DFT results

HSE run on (100)-oriented Al4 Ca1 surface in I4/mmm, 4.3 Å thick film finished: work function φ = 3.93 eV
HSE run on CaLaPdAu in F-43m, (110) surface, 10.2 Å film finished: work function φ = 2.70 eV
GGA-PBEsol run on (0001)-oriented D019 TiCo3 surface in P63/mmc, 8.2 Å thick film finished: work function φ = 4.93 eV
GGA-PBEsol run on (100)-oriented Ir3 Zn7 surface in C2/m, 13.3 Å thick film finished: work function φ = 4.87 eV
HSE run on (001)-oriented C3 Fe1 La3 surface in Cmcm, 13.6 Å thick film (remark: doubtful) finished: work function φ = 2.96 eV
r²SCAN+rVV10 run on (10-11)-oriented Au1 Pd2 Sn4 surface in R-3m, 11.2 Å thick film (remark: doubtful) finished: work function φ = 4.46 eV
HSE run on (100)-oriented Fe1 S2 Tl1 surface in C2/m, 15.1 Å thick film (remark: not the ground state; doubtful) finished: work function φ = 4.02 eV
r²SCAN+SOC run on (0001)-oriented In1 Mo3 S3 surface in P63/m, 4.4 Å thick film finished: work function φ = 4.57 eV
r²SCAN run on Co2PtNi2 in R-3m, (10-11) surface, 6.7 Å film finished: work function φ = 4.83 eV
vdW-DF3-opt2 run on (001)-oriented Pd12 W1 surface in Im-3, 7.3 Å thick film finished: work function φ = 5.27 eV
r²SCAN run on (101)-oriented Ga6 Sr1 surface in P4/nbm, 11.9 Å thick film (remark: doubtful: the cells may differ in a second way, such as a distortion that only some of them made, so their differences needn't come from the stated change) finished: work function φ = 3.57 eV
r²SCAN+SOC run on (001)-oriented Si6 Ta1 V2 surface in C222, 6.4 Å thick film finished: work function φ = 4.28 eV
HSEsol run on (110)-oriented Al4 Au1 Sc5 surface in P4/mmm, 7.1 Å thick film finished: work function φ = 4.04 eV
AM05 run on Ag5 Ba3, (110) surface slab, roughly 9 Å in thickness, outermost Ba sites occupied by La finished: work function φ = 2.25 eV
GGA-PBEsol run on (110)-oriented Mg1 Pd2 Zr1 surface in P4/mmm, 6.8 Å thick film finished: work function φ = 4.03 eV
vdW-DF-C09 run on S2 Se2 Sn1 V1 in P2/m, 2D slab, layer count 2 finished: work function φ = 5.70 eV
HSE run on (100)-oriented Co1 Si1 Sr1 surface in P4/nmm, 7.7 Å thick film finished: work function φ = 3.28 eV
GGA-PBEsol run on BaRhPt2Ga4 in R-3m, (10-10) surface, 4.9 Å film finished: work function φ = 4.04 eV
GGA-PBEsol run on (110)-oriented L21 TiCo2Sn surface, 4.2 Å thick film finished: work function φ = 4.17 eV
r²SCAN run on (11-20)-oriented Co1 Pt1 surface in R3m, 6.7 Å thick film finished: work function φ = 4.81 eV
HSE12 run on B2 Mo1 Ni1, (001) surface slab, thickness: approx. 13 Å, indexing: ordered cell, substitution: Co for outermost Ni (remark: doubtful) finished: work function φ = 4.06 eV
GGA-PBEsol run on (100)-oriented Al1 Pd2 Sr1 Zn1 surface in I-4m2, 8.3 Å thick film finished: work function φ = 3.82 eV
r²SCAN run on B1 Se1 Ta1 in R-3m, 2D slab, 1-layer (remark: doubtful) finished: work function φ = 4.84 eV
MVS run on (001)-oriented In3 Pt2 Y2 surface in C2/m, 13.6 Å thick film finished: work function φ = 4.13 eV